## α-cristobalite SiO₂(101) with 4.9 Q³ silanols/nm², O atom (in C5H14OSbSiTe; bonded to C and Sb; accepting an H bond from O) of the adsorbed product of the step O-Sb(OEt)2* + Te(SiMe3)2 → O-Sb(OEt)(Te(SiMe3))* + SiMe3(OEt) (earlier: Sb(OEt)3 binds at O-H and loses OEt as EtOH), coverage 0.61 per nm²
r2SCAN on r2SCAN+rVV10 geometries results
remark: the product may have lower forms
ground-state partial charge on O from Bader analysis: -1.18 e

## a-Ru₇₂W₁₈C₁₀, melt-quenched, atoms at rest
r2SCAN + Kubo-Greenwood on PBEsol geometries results
remark: this method missed its lab check on glasses; one sample is partly crystalline; a learned potential made the glass
ρ(T → 0): 111 μΩ·cm

## rutile SnO2 (P42/mnm), Ca on Sn's site, charge 0, spin 1, about C2v symmetry, nucleus: Sn with 6 O at 1.96 to 2.14 Å, 2.14 Å from the atom with the most spin, mean of 2 alike
DFT-HSE06 results
remark: the isotropic part lacks core polarization
tin-119 hyperfine tensor eigenvalue with the smallest absolute value: 52.8 MHz
intermediate-magnitude principal component of the tin-119 hyperfine interaction: 56.2 MHz
largest-magnitude principal value of the ¹¹⁹Sn hyperfine tensor: 63.1 MHz

## HZO (Pc, monoclinic), Si(Hf)–V(O), on the O site with 2 Hf + 2 Zr neighbours at a mean 2.19 Å, net spin 1 μB at charge +1 and 0 μB at charge 0, in a metastable form at charge 0
HISS + one-dimensional multiphonon theory with HSE06 coupling results
remark: one charge is never the lowest (negative U); other routes probably dominate; such values missed their lab check badly, and real capture can be far faster
electron capture cross section by direct multiphonon emission at room temperature for the defect in charge state +1: 9.9e-16 cm²

## platinum (Fm-3m, cubic), diffusion of interstitial helium, at the highest saddle for diffusion in three dimensions, He next to 4 Pt
DFT-r2SCAN results
remark: run without spin, though r2SCAN would give the crystal moments
shortest He-Pt interatomic distance: 1.88 angstrom
separation of the helium atom from the closest ideal He-neighboring platinum lattice site: 1.53 angstrom
He hop length: 1.24 angstrom

## gallium zinc oxide (amorphous, 1 Ga per 1 Zn), O atom (bonded to 3 Zn; 3.30 Å from the defect) at an O vacancy holding two H (charge +2; as one H on metal and a hydroxyl; the missing O was bonded to 1 Ga and 2 Zn; nearest metals Ga at 1.7 Å, Zn at 2.1 Å, Zn at 2.1 Å, Zn at 2.9 Å and Zn at 3.8 Å)
DFT-r2SCAN results
remark: not checked against measurements; a learned potential made the glass; without the cell's charged background, about 0.2 eV higher per unit of positive charge; with the core hole its sign may differ
initial-state ΔBE(O 1s) vs. the O mean in the defect-free film: -0.49 eV
ΔEB(O 1s, initial state) with respect to the same site in the defect-free cell: 0.07 eV

## zinc-blende ZnS (F-43m), vacancy of Zn next to interstitial H, charge -1, C3v symmetry, local vibrational mode: the 2nd highest of 3, a bend or wag of H across its bond to S, 2-fold degenerate
DFT-r2SCAN results
harmonic wavenumber ν̃: 571 cm⁻¹
harmonic vibrational frequency (64-site supercell, single k-point): 577 cm⁻¹
harmonic vibrational frequency of the deuterated defect (H → D): 422 cm⁻¹

## HCOOH* → CHOH* + O* on Ru(0001) already carrying 4.9 × 10¹⁴ C₂H₅/cm², 1.02 nm² cell
RPBE//rev-vdW-DF2 results
remark: the layer has a lower arrangement that the search missed; the barrier may be too high, as the path starts above the reactants' lowest state; the search may have missed a lower arrangement of the layer; the reactant is unbound in this method, so this means little
forward activation barrier from the adsorbed reactant: 1.41 eV